Computed values

At the DFT-PBEsol level, SrHfNiAs<sub>2</sub> (space group #119) (in the unit cell of SrTiNiAs<sub>2</sub>) shows an electronic density of states near the Fermi level (within about 0.2 eV) of 0.133 states/eV per atom.
According to DFT-PBEsol, Be3CdZn2Te6 (space group P3m1) has a V/N of 26 Å^3/atom.
At the DFT-PBEsol level, CsRb<sub>3</sub>H<sub>4</sub>Se<sub>4</sub> (space group #1) shows a V/N of 29 Å^3/atom.
At the DFT-r2SCAN level, MgZnO<sub>2</sub> (space group #129) (biaxially strained by -3% in the (001) plane) shows a lattice constant a of 2.909 angstrom, a unit-cell parameter c of 8.734 angstrom, a mass per unit volume of 5.469 g/cm3, an average nearest-neighbor distance of 2.057 angstrom, a d<sub>min</sub>(Zn–first shell) of 2.057 angstrom and a first-shell Zn bond distance (max.) of 2.244 angstrom.
According to DFT-HSE06, Sc<sub>4</sub>AuCu<sub>3</sub> (space group #123) has a computed energy band gap of 0.0 eV.
At the HSE06+D3 level, XeBr<sub>2</sub> (space group #139) shows a V/N of 54 Å^3/atom.
At the PET-MAD-S 1.6 (machine-learned potential) level, NaLiS (space group #131) (remark: without LO-TO splitting) shows a maximum zone-center phonon frequency (no LO-TO splitting) of 363 cm^-1.
According to DFT-r2SCAN, TcAgF<sub>6</sub> (space group #148) (remark: without LO-TO splitting) has a maximum zone-center phonon frequency (no LO-TO splitting) of 619 cm^-1.